Calculated properties

C₁₆H₁₄O₆ (space group P-1, #2) by r2SCAN+rVV10 → calculated smallest direct gap 1.27 eV
AgCa₃ (space group Pnma, #62) by DFT (r2SCAN) → ρλ product along the least favorable axis 21.9 ×10⁻¹⁶ Ω m²
SrZrO3 (space group R-3c) by DFT (r2SCAN) → average Bader volume per Sr atom 16.7 Å3, average Bader volume per Zr atom 9.8 Å3, average Bader volume per O atom 14.4 Å3
C₁₄H₉ClN₄O₅S (space group P-1, #2) by r2SCAN+rVV10 → E_above_hull 424 meV per atom, energy of cohesion 5.02 eV/atom, ρ 1.74 g/cm3
Au₄Ga₄Mg₅ (space group I4/m, #87) by DFT (r2SCAN) → partial DOS of Au 5d states at EF per eV and Au atom 0.065, partial DOS of Ga 4s states at EF per eV and Ga atom 0.11, partial DOS of Ga 4p states at EF per eV and Ga atom 0.38
Heusler Co2MnGa (space group Fm-3m) by DFT (r2SCAN) → mean atomic volume 11.4 Å^3/atom
HfTi3In2C2 (space group P3m1) by DFT (r2SCAN) → CIE 1976 lightness 77, CIELAB red-green coordinate a* -1, yellowness (b*) 5, CIELAB chroma 5
AuSe₃TlU (space group Cmcm, #63) by r2SCAN+rVV10 → calculated smallest direct gap 0.57 eV, calculated band-gap energy (incl. SOC) 0.22 eV
As₂HgSn₂ (space group R-3m, #166), 119Sn Mössbauer parameters by r2SCAN+rVV10 → Sn isomer shift relative to CaSnO₃ or SnO₂ 2.19 mm/s, Mössbauer quadrupole splitting of tin -0.15 mm/s, principal component of the electric field gradient at the tin site 1.80 ×10²¹ V/m², η of the EFG at Sn 0.00
Rb2CuFeCl6 (space group Fm-3m) by r2SCAN+U shifted to the HSE06 gap → n(0) 2.40, optical dielectric constant 5.77, direct optical absorption onset E_onset at 1 μm⁻¹ 1.83 eV, calculated E_onset − Eg 0.32 eV, direct optical absorption onset E_onset at 10 μm⁻¹ 1.86 eV, ideal solar cell efficiency for a 0.5 μm thick absorber with direct absorption only 20.9 %
As₂Ni₃Y (space group P-3m1, #164) by DFT (r2SCAN) → CIE 1976 lightness 70, CIELAB red-green coordinate a* 3, yellowness (b*) 2, CIELAB chroma 4
KMnO₂ (space group P2₁/m, #11) by r2SCAN+U → shear modulus G 28.0 GPa, Young's modulus 73.5 GPa, Poisson's ratio σ 0.31, ρ 3.53 g/cm3, inverse volume compressibility 59.5 GPa, Ranganathan–Ostoja-Starzewski anisotropy index 3.3
CsHO₃Se (space group P-1, #2) by DFT (r2SCAN) → absolute value of eQV_zz/h at the hydrogen nucleus 0.198 MHz, position of the highest-frequency peak in the hydrogen NQR spectrum 0.155 MHz, principal component of the electric field gradient at the selenium site -38.2 ×10²¹ V/m², η of the EFG at Se 0.49
bismuth iron oxide (BiFeO₃) (space group R-3c, #167) by r2SCAN+U → basal-plane hole effective mass 1.3 m_e, hole effective mass along the c axis 4.4 m_e
B₂Ni₃Pt₄ (space group C2/m, #12) by DFT (r2SCAN) → DOS(EF) (with SOC) 0.54 per eV per atom, cohesive energy including spin-orbit coupling 5.30 eV/atom
Pt7AuBi2Sb2 (space group I4/mmm) by DFT (r2SCAN) → principal component of the electric field gradient at the bismuth site -16.2 ×10²¹ V/m², η of the EFG at Bi 0.00, absolute value of eQV_zz/h at the bismuth nucleus 165 MHz, position of the highest-frequency peak in the bismuth NQR spectrum 27.6 MHz, principal component of the electric field gradient at the antimony site -21.2 ×10²¹ V/m², η of the EFG at Sb 0.00